DFT results

formula, case, functional, remark, result
"2-atom molybdenum cluster adsorbed on the (2×1)-reconstructed Si(100) surface passivated by one NH₂ and one H per dimer, with all NH₂ aligned on one side of the row", "lowest-energy configuration found, surface reaction allowed", HSE06+D3(BJ)//r2SCAN+rVV10, "the same calculation in r2SCAN+rVV10 missed its lab check; may include a change of the surface itself; an atom lies within the surface; includes the cost of raising sunken adatoms to the surface; it reacts with the surface, and a lower structure may well be missing", "average adatom–adatom binding energy per atom of the cluster, isolated-adatom reference (positive = attractive) 0.49 eV"
a 4-atom Ir cluster on α-cristobalite SiO2(101) with 4.9 NH2 per nm², "lowest form found, unreacted with the surface", HSE06+D3(BJ)//r2SCAN+rVV10, "the same calculation in r2SCAN+rVV10 missed its lab check; may include a change of the surface itself; rests on an intact structure that is metastable against reacting with the surface; the surface is metastable, as it has a lower form", "average adatom–adatom binding energy per atom of the cluster, isolated-adatom reference (positive = attractive) 0.83 eV; binding energy per atom relative to free atoms (positive = bound) 3.71 eV; splitting energy into 2-atom + 2-atom adsorbed clusters 2.65 eV"
Co_2/TiN(100) (clean surface), "most favorable adsorption geometry found, cluster unreacted with the surface", RPBE, the same calculation in r2SCAN+rVV10 missed its lab check, "average adatom–adatom binding energy per atom of the cluster, isolated-adatom reference (positive = attractive) 0.64 eV; energy to remove one atom from the cluster as an isolated adatom 1.27 eV; E/atom above the bulk metal 1.86 eV; binding energy per atom relative to free atoms (positive = bound) 2.49 eV"
a 6-atom Ir cluster on Ru(0001), "lowest form found, unreacted with the surface", RPBE, "the same calculation in r2SCAN+rVV10 missed its lab check; a larger cell may hold a lower, longer shape", "average adatom–adatom binding energy per atom of the cluster, isolated-adatom reference (positive = attractive) 0.54 eV; energy to remove one atom from the cluster as an isolated adatom 1.11 eV; E/atom above the bulk metal 0.56 eV; binding energy per atom relative to free atoms (positive = bound) 5.97 eV; splitting energy into 4-atom + 2-atom adsorbed clusters 1.56 eV; splitting energy into 3-atom + 3-atom adsorbed clusters 1.50 eV"
W_5 on α-Al₂O₃(0001) with 15.3 μ-OH per nm² (hydroxylated surface), "most favorable adsorption geometry found, cluster unreacted with the surface", r2SCAN+rVV10, this method missed its lab check; rests on an intact structure that is metastable against reacting with the surface, "average adatom–adatom binding energy per atom of the cluster, isolated-adatom reference (positive = attractive) 3.65 eV; E/atom above the bulk metal 3.79 eV; binding energy per atom relative to free atoms (positive = bound) 4.56 eV; splitting energy into 3-atom + 2-atom adsorbed clusters 6.62 eV"